Calculated properties

Nb2Co3Cu (space group R-3m), -2% equibiaxial strain in (10-10); SevenNet-0 (machine-learned potential); average volume per atom: 12.7 Å³/atom